{"formula": "CoNb2O6", "sg": "C2/m", "xc": "HSE06", "mean distance d_avg of the 2 nearest atoms from the Co site [Å]": 1.997}